First-principles data

Ir on Al's site in alpha-Al2O3 [R-3c] (charge -2, spin 1, about C3 symmetry, nucleus: Al with 6 O at 1.78 to 2.00 Å, 3.63 Å from the atom with the most spin, mean of 3 alike) was studied in hybrid DFT (HSE06) (remark: this charge is never the stable one; the isotropic part lacks core polarization), where its isotropic component of the aluminum-27 hyperfine interaction equals 1.79 MHz and its axial part b of the aluminum-27 hyperfine interaction (A∥ = A_iso + 2b) equals 0.41 MHz.

Within rev-vdW-DF2, SiH2CH3 on PF3-covered, Si-terminated Mo3Si(110) (PF3 coverage 3.7 nm⁻²) (1.35 nm² cell) (remark: the layer rearranges into a higher form than its reference, and a lower one may exist) is found to have a d_min(Si_ads-Si_surf) of 2.35 Å, a d(Si_ads–Mo_surf), shortest of 2.52 Å, a d(H_ads–Mo_surf), shortest of 1.78 Å, a C–H bond length in the adsorbate of 1.10 Å, a C–Si bond length in the adsorbate of 1.86 Å and a longest Si-H bond length in the adsorbate of 1.76 Å.

Within ωB97M-V//ωB97X-D3(BJ), the gas-phase dissociative ionization e⁻ + Hf(NMe2)3(OEt) → Hf(NMe2)2(OEt) + NMe2⁺ (rearranged) + 2 e⁻ (remark: not checked against measurements) is found to have a thermodynamic energy threshold E_thr at 0 K of 9.86 eV.

Within HISS, an O vacancy near the interface of Hf0.5Zr0.5O2/SiO2 on Si(001) (0.1 Å into the amorphous Hf0.5Zr0.5O2 from interface 2, the first interface of SiO2 with Hf0.5Zr0.5O2, at a site bonded to 1 Si + 2 Zr, Fermi level at the VBM of Si, against O2 molecules) (remark: one site in one model; not converged with the cell's size; not checked against measurements) is found to have an E_form(q = 0) of 5.99 eV and an E_form(q = -1) of 7.51 eV.

Within HSE06-D3(BJ)//r2SCAN+rVV10, the reaction SiH3CH3(g) + H* → SiH2CH3* + H2(g) (exchange with a surface group; the two bonds swap partners) at a surface Ge atom on Ge(111) surface with H termination (1.25 nm² cell) (remark: not checked against measurements) is found to have an energy of adsorption before reaction, with negative values for bound states of -0.27 eV, a reaction energy from separated reactants to separated products of -0.48 eV, an energy of reaction from isolated reactants to adsorbed products, before any product desorbs of -0.53 eV and a ΔE_des of the gaseous product of 0.06 eV.

Within DFT (r2SCAN), ZnSe [F-43m] (in tension along [110], other stresses relaxed) is found to have a tensile modulus at low strain of 82 GPa.

Within r2SCAN+rVV10//rev-vdW-DF2, the elementary step CH3CH2CH2CH2* → CH3CH2CH2CH* + H* on the Si-terminated ZrSi2(021) surface, axes c < a < b (remark: not checked against measurements) is found to have a reaction energy for separately adsorbed reactants and products of 0.34 eV.

Within DFT (r2SCAN), a Ga atom (bonded to 4 O; to 5 O without the defect; 2.37 Å from the defect) at an O vacancy (charge +2; the missing O was bonded to 3 Ga; nearest metals Ga at 2.3 Å, Ga at 2.4 Å, Ga at 2.7 Å, Zn at 2.9 Å and Ga at 3.1 Å) in non-crystalline Ga-Zn oxide of metal composition Ga:Zn = 2:1 (remark: not checked against measurements; a learned potential made the glass; includes a lasting rearrangement of the glass; without the cell's charged background, about 0.2 eV higher per unit of positive charge; with the core hole its sign may differ) is found to have an initial-state Ga 1s binding energy relative to the average for gallium in the defect-free film of 0.05 eV and an initial-state Ga 1s core-level binding energy shift relative to the same atom in the defect-free structure of 0.23 eV.

a Ga vacancy near the interface of HfO2 on GaN(0001) (6.1 Å into the GaN from interface 1, the Ga face, (0001), of GaN against HfO2, at a site bonded to 4 N) was studied in hybrid DFT (HSE06) (remark: one site in one model; the defect moves or rebonds away from this site; this method missed its lab check; includes rebonding), where its offset ΔQ of the potential energy minima in the configuration coordinate diagram, +3/0 equals 17.1 amu^½ Å.

The (F_{O}–F_{O}) defect complex in alpha-quartz germanium dioxide (charge -1, spin 1/2, about C1 symmetry, nucleus: Ge with 3 O at 1.81 to 1.82 Å and 1 Ge at 2.67 Å, 2.67 Å from the atom with the most spin) was studied in PBEsol on HSE06 geometries (remark: this charge is never the stable one), where its e²qQ/h of ⁷³Ge equals 38.6 MHz and its spin-up minus spin-down electron count in the atom's Voronoi cell equals 0.263 electrons.

The band of the C-H stretch of CH2 bonded to Al and C (the higher in wavenumber of 2 such; one mode per cell) at the reacting site after the step O-H* + AlEt3 → O-AlEt2* + C2H6 on hydroxylated m-HfO2(-111) with 2.3 terminal and 2.3 bridging OH groups per nm² (1.3 nm² cell) was studied in DFT (PBEsol) (remark: such values missed their lab check in r2SCAN+rVV10; the product may have lower forms), where its band position (harmonic approximation) equals 2932 cm^-1.

a •O=Hf2 center near the interface of a-HfO2 with single-layer WS2 (1.5 Å into the amorphous HfO2 from interface 2) was studied in TASK (remark: one site in one model; shallow levels aren't counted), where its energetically favoured defect charge q throughout the energy gap of single-layer WS2 equals -1 e.

Within r2SCAN-D4//ωB97X-D3(BJ), the gas-phase SnH2(CH3)2···BH3 adduct formed prior to ligand exchange to SnH3(CH3) and BH2CH3 (singlet) (remark: not checked against measurements) is found to have a H − H(separated reactants) at 298 K of -84.6 kJ mol⁻¹.

Within BEEF-vdW on rev-vdW-DF2 geometries, an ordered monolayer of C6H6O (R-OH → RO* + H*, R = phenyl, H* on a surface anion) on unfunctionalized RuO2(110) (5.1 molecules per nm², 2 per cell) (remark: this kind of calculation missed its lab check; r2SCAN+rVV10's magnetism here may be an artefact; such changes were mostly too negative; without spin, though the layer may be magnetic) is found to have an overlayer-induced change in work function ΔW of -2.01 eV.

Within DFT (PBEsol), Al_2 on TiN(111):F, with F in all sites of the next N layer (lowest form found, unreacted with the surface) (remark: the same calculation in r2SCAN+rVV10 missed its lab check; the intact adatom is only metastable; rests on an intact structure that is metastable against reacting with the surface; an idealized termination) is found to have an energy per atom to break the cluster up completely into isolated adatoms on the surface of -0.04 eV and a detachment energy of one atom to an isolated adatom of -0.08 eV.

Within B2GP-PLYP-D3(BJ)//ωB97X-D3(BJ), the gas-phase ion-pair formation e⁻ + CH2NMe2 → NMe2⁺ (rearranged) + CH2⁻ + e⁻ (parent molecule: dimethylaminomethyl radical) (remark: not checked against measurements) is found to have a thermodynamic energy threshold E_thr at 0 K of 9.25 eV.

A Ga atom (with a share of the trapped electrons; neighbours O at 1.91, 1.94, 2.09 and 2.25 Å; nearest metal Ga at 2.65 Å; 1.48 Å from the defect) at an O vacancy (charge 0; the missing O was bonded to 3 Ga; nearest metals Ga at 1.5 Å, Ga at 1.6 Å, Ga at 2.1 Å, Ga at 3.3 Å and Ga at 3.4 Å) in amorphous In-Ga oxide (In:Ga = 1:5) was studied in r2SCAN ΔSCF (remark: not checked against measurements; a learned potential made the glass), where its Ga 2p XPS binding energy shift vs. the mean over Ga atoms in the defect-free film equals 0.00 eV.

Within LAK on r2SCAN geometries, an O atom (bonded to 3 In; 2.95 Å from the defect) at an O vacancy with one H 2.5 Å away (charge -1; as H on metal; the missing O was bonded to 4 In; the metals nearest to the vacant site are In at 1.9 Å, In at 2.0 Å, In at 2.5 Å, In at 2.7 Å and Ga at 3.6 Å) in reduced-density amorphous InGaZnO4 (ρ = 5.53 g cm⁻³) (remark: such values missed their lab check; a learned potential made the glass; metals trap two of the electrons, and in HSE06 such forms are almost never as stable as charge +1; includes a lasting rearrangement of the glass) is found to have a ¹⁷O quadrupolar coupling constant C_Q of 3.24 MHz.

the gas-phase reaction NiCl2(NCMe) → NiCl2 + MeCN (NCMe: acetonitrile) was studied in a collision-limit estimate on CCSD(T)//PBE0-D3(BJ) (remark: not checked against measurements; the program warned about an electronic state), where its upper-limit estimate of log10(k_∞ / s⁻¹) at T = 200 °C equals 5.9, its upper-limit estimate of log10(k_∞ / s⁻¹) at T = 300 °C equals 7.6 and its upper-limit estimate of log10(k_∞ / s⁻¹) at T = 400 °C equals 8.9.

boundary diffusion of F in hcp Ru along the (11-21)[1-100] symmetric tilt boundary was studied in RPBE (remark: the same calculation in r2SCAN missed its lab check), where its E_a along [1-100], with any defect formation energy included equals 2.15 eV, its E_a along [11-2-6], with any defect formation energy included equals 2.15 eV, its minimum activation energy over directions, referenced to bulk diffusion equals 0.21 eV and its activation energy of the triple product sδD_gb minus that of bulk diffusion (easiest direction) equals -0.85 eV.

The (O_{N}–O_{N}) defect complex in hexagonal boron nitride (at the measured lattice, charge +1, spin 1/2, about Cs symmetry, nucleus: B with 1 N at 1.46 Å and 2 O at 1.56 Å, with the most spin) was studied in hybrid DFT (HSE06) (remark: in a test radical the isotropic part was over 25% off the all-electron value), where its a_iso(¹¹B) equals 526 MHz and its ¹¹B anisotropic hyperfine constant b (A∥ = a + 2b) equals 38.6 MHz.

The (Mg_{Ga}–C_{O}) defect complex in beta-gallium oxide [C2/m] (charge 0, spin 1/2, on the O site with 3 Ga at a mean 1.91 Å and the Ga site with 6 O at a mean 2.00 Å, about C1 symmetry) was studied in r2SCAN on HSE06 geometries, where its total spin population on the C atoms equals 0.71 electrons, its total spin population on the Ga atoms equals 0.03 electrons, its total spin population on the Mg atoms equals 0.03 electrons and its total spin population on the O atoms equals 0.23 electrons.

Within binary-encounter-Bethe (BEB) theory on G0W0 levels//ωB97X-D3(BJ), gaseous Se(vinyl)2 (name: divinylselenium) (remark: this method missed its lab check) is found to have a maximum total electron ionization cross section σ_max of 14.9 Å².

Within HSE06-D3(BJ)//r2SCAN+rVV10 with a CCSD(T) cluster correction, the reaction Ga(CH3)2* + H* → GaCH3* + CH4(g) (elimination from an adsorbed fragment; the group's CH3 leaves with the other site's H, and its Ga atom bonds to that site) at the two atoms of one dimer (Si-Ga(CH3)2 and Si-H) on otherwise H-passivated Si(001)-(2 × 1) surface (2.36 nm² cell) (remark: not checked against measurements) is found to have an energy of the separated products relative to the initial state of 1.06 eV, a ΔE_rxn to the adsorbed products, prior to product desorption of 0.89 eV and an energy required to desorb the gaseous product of 0.17 eV.

a shorted capacitor of polar (Pca21) Hf0.5Zr0.5O2 (111) between Pt(111) electrodes (6 cation planes thick, ordered alloy, fcc Pt strained to fit the film, abrupt single-domain model, polarization counted from cubic fluorite, with 1/2 O added and 1/2 H added for each outermost cation at its top interface, polarized away from the top interface) was studied in TASK on r2SCAN+rVV10 geometries (remark: not checked against measurements; an electrode reconstructed; an electrode reconstructed in the reference capacitor), where its Φ_n(top interface) − Φ_n(stoichiometric top interface) equals 0.62 eV.

the 8-formula-unit perovskite BaZrO3 cell containing 2 Y in place of Zr and 1 vacant O site (lowest arrangement found, stress-free, space group Pmm2, pseudocubic axes a ≤ b ≤ c) was studied in r2SCAN+rVV10 (remark: not checked against measurements), where its unit cell parameter a equals 4.195 Å, its b equals 4.230 Å, its cell length c equals 4.247 Å, its V/f.u. equals 75.36 Å3 and its mean bridging-anion bond angle between neighbouring octahedra equals 170.0 degrees.

One He atom in amorphous LaAlO3 (at one cell's lowest site, centred 2.56 Å from the nearest atom of the undisturbed glass, closest contacts He to O 2.62 Å and He to O 2.62 Å) was studied in rev-vdW-DF2 on r2SCAN+rVV10 geometries (remark: not checked against measurements; a learned potential made the glass), where its gas insertion energy E_ins (w.r.t. the free gas, negative for binding) equals 0.22 eV.

Within r2SCAN ΔSCF on r2SCAN+rVV10 geometries, an N atom (bonded to H and 2 Si, and to In of the surface) of intact adsorbed SiMe3(NHSiMe3) on clean (110)-oriented InP surface (coverage 0.68 per nm²) (remark: not checked against measurements) is found to have a N 1s binding energy shift referenced to N bonded to H and 2 Si in gaseous SiMe3(NHSiMe3) of 0.40 eV, an initial-state part of the N 1s shift (relative to N bonded to H and 2 Si in gaseous SiMe3(NHSiMe3)) of 2.34 eV and a final-state (screening) part of the N 1s shift (relative to N bonded to H and 2 Si in gaseous SiMe3(NHSiMe3)) of -1.94 eV.

The (H_{i}–Ti_{Si}) defect complex in 4H-silicon carbide (4H polytype, charge 0, spin 1/2, on the quasi-cubic site of Si, about Cs symmetry, nucleus: Si with 4 C at 1.88 to 1.91 Å, 3.39 Å from the atom with the most spin) was studied in DD-PBE0 on HSE06 geometries (remark: this charge is never the stable one; the isotropic part lacks core polarization), where its ²⁹Si isotropic hyperfine coupling constant equals -15.5 MHz and its ²⁹Si anisotropic hyperfine parameter b (with A∥ = a + 2b) equals -0.98 MHz.

O_i near the a-SiO2/a-InGaZnO4 interface (1.2 Å into the amorphous InGaZnO4 from interface 1, bonded to 1 In + 1 O at charge +2, bonded to 2 Ga + 1 In at charge -2, Fermi level at the VBM of amorphous InGaZnO4, against O2 molecules) was studied in hybrid DFT (HSE06) (remark: one site in one model; not converged with the cell's size; not checked against measurements), where its E_form(q = -2) equals 5.23 eV.

Within harmonic transition-state theory on RPBE//rev-vdW-DF2, the decomposition of adsorbed SiOC(CH3)(CHC(CH3)(O)) to adsorbed acetylacetonate and adsorbed atomic silicon on the (100) surface of iridium (acac: acetylacetonate) (remark: the barrier may be too low, as DFT didn't follow the whole path) is found to have a log10 k_f(200 °C) in s⁻¹ of 5.0, a log10 k_f(300 °C) in s⁻¹ of 6.4, a log10 k_f(400 °C) in s⁻¹ of 7.3 and a log10 of the reverse reaction rate per site in s⁻¹ at unit coverages and 300 °C of 6.3.

an isolated Zn adatom at the B-type step (triangular microfacet) on Au(111) was studied in transition-state theory on RPBE with r2SCAN+rVV10's prefactor (remark: the same calculation in r2SCAN+rVV10 missed its lab check on barriers; the prefactor is assumed, and may be tenfold off; only a scale, as the barrier is under 3 kT), where its exchange rate per path for step descent at 250 °C equals 9.9e+10 s⁻¹ and its exchange rate per path for step descent at 400 °C equals 1.9e+11 s⁻¹.